{"formula": "La2LuFeO6", "sg": "Cmc21", "xc": "r²SCAN", "E_f [eV per atom]": -3.23}
{"formula": "AuCaNSr", "sg": "No. 63", "xc": "r²SCAN", "E_f [eV per atom]": -0.87}
{"formula": "Pr2NiTiO6", "sg": "P21/c", "xc": "r²SCAN", "E_f [eV per atom]": -3.14}
{"formula": "BaO3Re", "sg": "No. 221", "xc": "r²SCAN", "E_f [eV per atom]": -2.31}
{"formula": "Fe3O4 (ferroferric oxide)", "sg": "No. 74", "xc": "HSE", "E_f [eV per atom]": -1.73, "measured": "Fe3O4 (cubic, Fd-3m): formation enthalpy -1118 kJ/mol"}
{"formula": "BaKP2Pt2", "sg": "No. 4", "xc": "GGA-PBE", "E_f [eV per atom]": -0.90}
{"formula": "rhombohedral lanthanum nickel manganite", "xc": "r²SCAN", "E_f [eV per atom]": -2.84}
{"formula": "NiCN2 (nickel carbodiimide)", "sg": "No. 58", "xc": "r²SCAN+rVV10", "E_f [eV per atom]": 0.08}
{"formula": "Co2F5", "sg": "No. 8", "xc": "r²SCAN+U", "E_f [eV per atom]": -2.14}
{"formula": "CuBe2AlSe4", "sg": "Pmn21", "xc": "r²SCAN", "E_f [eV per atom]": -0.82}
{"formula": "HgNi", "sg": "No. 221", "xc": "r²SCAN", "E_f [eV per atom]": 0.23}
{"formula": "LaMgSn", "sg": "No. 62", "xc": "r²SCAN", "E_f [eV per atom]": -0.69}
{"formula": "AlMgPSe", "sg": "No. 31", "xc": "r²SCAN+rVV10", "E_f [eV per atom]": -1.02}
{"formula": "F2FeO6S2", "sg": "No. 5", "xc": "r²SCAN+U", "E_f [eV per atom]": -1.69}
{"formula": "CsMoO4Rb", "sg": "No. 62", "xc": "HSE", "E_f [eV per atom]": -2.11}
{"formula": "Hf5NiSb2", "sg": "No. 140", "xc": "r²SCAN", "E_f [eV per atom]": -0.50}
{"formula": "Li2ZrSe2S", "sg": "Immm", "xc": "HSE", "E_f [eV per atom]": -1.53}
{"formula": "Be9Ni", "sg": "No. 166", "xc": "r²SCAN", "E_f [eV per atom]": -0.11}
{"formula": "MgZrF6 (magnesium hexafluorozirconate)", "sg": "No. 225", "xc": "PBE0", "E_f [eV per atom]": -3.89}
{"formula": "MgPb5", "sg": "No. 123", "case": "nonmagnetic calculation", "xc": "r²SCAN", "E_f [eV per atom]": -0.02}
{"formula": "TaTcP", "sg": "Pnma", "xc": "r²SCAN", "E_f [eV per atom]": -0.73}
{"formula": "GeNa2Se4Zr", "sg": "No. 13", "xc": "r²SCAN+rVV10", "E_f [eV per atom]": -1.21}
{"formula": "LiGa3", "sg": "Pm-3m", "xc": "r²SCAN", "E_f [eV per atom]": -0.16}
{"formula": "HfZrBr4", "sg": "P-6m2", "xc": "r²SCAN+rVV10", "E_f [eV per atom]": -1.42}
{"formula": "AlOs3", "sg": "No. 225", "xc": "r²SCAN", "E_f [eV per atom]": 0.19}
{"formula": "Li8SnB", "sg": "I4/mmm", "xc": "GGA-PBE", "E_f [eV per atom]": -0.10}
{"formula": "AgAl5S8", "sg": "No. 12", "xc": "r²SCAN", "E_f [eV per atom]": -1.00}
{"formula": "NaCu4As2", "sg": "R-3m", "xc": "r²SCAN+rVV10", "E_f [eV per atom]": -0.18}
{"formula": "Be4Co3LaPt", "sg": "No. 107", "xc": "r²SCAN", "E_f [eV per atom]": -0.29}
{"formula": "Na3O3Sc", "sg": "No. 193", "xc": "r²SCAN", "E_f [eV per atom]": -2.24}
{"formula": "AsLaSc", "sg": "No. 139", "xc": "r²SCAN+rVV10", "E_f [eV per atom]": -1.19}
{"formula": "As2Te9Cl4", "sg": "C2", "xc": "r²SCAN+D4", "E_f [eV per atom]": -0.28}